Calculated properties

When [In(CH₃S)(H₂O)₅]2+ in water (distorted octahedral, singlet, ligand bound by 1 thiol S; ligand, in any protonation state: methanethiolate) is calculated with ωB97M-V/SMD//B3LYP-D4 with no outer waters, the intrinsic atomic orbital (IAO) charge of the In atom is 1.46 e, the intrinsic atomic orbital charge on the methanethiolate ligand is -0.33 e, the average net charge per water ligand from IAO population analysis is 0.17 e and the IAO charge on the most positive H is 0.442 e.
When aqueous [InCl2(H2O)4]⁺ (octahedral, singlet) is calculated with ωB97M-V/SMD//B3LYP-D4 with no outer waters, the intrinsic atomic orbital (IAO) charge of the In atom is 1.39 e, the average IAO charge per Cl ligand is -0.53 e, the average net charge per water ligand from IAO population analysis is 0.17 e and the IAO charge on the most positive H is 0.442 e.
We ran ωB97M-V/SMD//B3LYP-D4 with no outer waters on [In(C₃H₅NO₂S)(H₂O)₄]+ in water (distorted octahedral, singlet, ligand bound by 1 amine N and 1 thiol S; ligand, in any protonation state: L-cysteinate) and found that its intrinsic atomic orbital (IAO) charge of the In atom is 1.41 e, its intrinsic atomic orbital charge on the L-cysteinate ligand is -1.00 e, its average net charge per water ligand from IAO population analysis is 0.15 e and its IAO charge on the most positive H is 0.441 e.
We ran ωB97M-V/SMD//B3LYP-D4 with no outer waters on the aqueous species In(NH₂OH)(H₂O)₅³⁺ (octahedral, singlet, ligand bound by 1 O on N, protonated at amine N; ligand, in any protonation state: hydroxylamine) and found that its intrinsic atomic orbital (IAO) charge of the In atom is 1.73 e, its net charge on the NH₂OH ligand from IAO population analysis is 0.29 e, its average net charge per water ligand from IAO population analysis is 0.20 e and its IAO charge on the most positive H is 0.451 e.